Simulation summary

When Sb₂AlNAs₂ in P3m1 is calculated with SG4, the E_f is 0.3 eV atom⁻¹.

When LaYNb₂O₈ in I-4 is calculated with HSE06, the E_f is -3.3 eV atom⁻¹.

We ran N12 on SrCaAuBi in F-43m and found that its B0 is 40 GPa.

When MgRhNi₂C in P4/mmm is calculated with PET-OMat-S (machine-learned potential), the E_f is -0.2 eV atom⁻¹.

When VTiCN in R-3m is calculated with SevenNet-l3i5 (machine-learned potential), the average volume per atom is 9 Å3/atom.

When SnSi₃ in P3m1 (uniaxial strain ε = -1% along [0001]) is calculated with PET-OMat-S (machine-learned potential), the orientation-averaged phonon thermal conductivity at 300 K is 38.84 W m-1 K-1, the κL perpendicular to c at 300 K is 44.90 W m-1 K-1, the phonon thermal conductivity along the c-axis at 300 K is 26.73 W m-1 K-1 and the mean κ_lat of the monoisotopic crystal at T = 300 K is 42.87 W m-1 K-1.

When La₄C₄S₃O in Cm is calculated with PBEsol, the E_f is -1.2 eV atom⁻¹.

When NaCu₂PSe₂S₂ in Fmm2 is calculated with HSE06, the E_f is -0.5 eV atom⁻¹.

We ran HSE06 on AgFe₂IO₆ in R3 and found that its E_f is -0.9 eV atom⁻¹.

We ran LDA on Li₂TlPO₄ in I-42m and found that its one-third of the trace of the high-frequency dielectric tensor is 3.689, its long-wavelength refractive index n∞ averaged over polarisation directions is 1.921 and its birefringence (ne − no) is -0.019.

We ran MACE-MPA-0 (machine-learned potential) on Ba₂CaAl in P4/mmm and found that its min. optical phonon freq. at Γ (imag. as negative) is 57.69 1/cm.

When CsNaLi₂Te₂ in P4mm is calculated with AM05, the average volume per atom is 32 Å3/atom.

We ran HSE06 on KLiCu₂Br₄ in I222 (+1% strain along [010], no Poisson relaxation) and found that its min. optical phonon freq. at Γ (imag. as negative) is 31.77 1/cm.

When Sc₃GeSe₂ in Immm (uniaxial strain ε = +1.5% along [100]) is calculated with HSE06, the computed energy band gap is 0.0 eV.

When tetragonal potassium niobium oxide (uniaxial strain ε = -1% along [001]) is calculated with HSE06, the computed energy band gap is 2.9 eV.

When Mg₄Zn₂S₄TeSe in Cm is calculated with PET-OMAD-S+D3(BJ) (machine-learned potential), the B0 is 59 GPa.

We ran SevenNet-0 (machine-learned potential) on zinc blende cadmium selenide in F-43m (+1.5% isotropic strain within the (111) plane) and found that its strain energy Es is 2.877 meV per atom and its mean in-plane stress (negative in compression) is 1.011 GPa.

When SnAgGe in F-43m is calculated with HSE06, the E_f is 0.3 eV atom⁻¹.

We ran PET-OMat-S (machine-learned potential) on BaAl₂TiO₆ in R-3 and found that its average volume per atom is 14 Å3/atom.

When BaNi2Si in Pmmn is calculated with r2SCAN, the min. optical phonon freq. at Γ (imag. as negative) is 52.32 1/cm.

We ran PBEsol on Ag₃SiF₇ in Cm (remark: doubtful) and found that its hole effective mass mh* harmonically averaged over directions is 3.004 m0.

When BaRh₃B₂ in P6/mmm is calculated with r2SCAN, the (ρλ)_c is 13.57 10⁻¹⁶ Ω m².

We ran LDA on Ag₂ZrCl₆ in R-3 (+1% isotropic strain within the (0001) plane) and found that its average volume per atom is 23 Å3/atom.

When WMoS₂Se₂ in P-6m2 is calculated with SevenNet-l3i5 (machine-learned potential) (remark: doubtful: it includes the strain energy of another functional's geometry), the E_f is -0.7 eV atom⁻¹.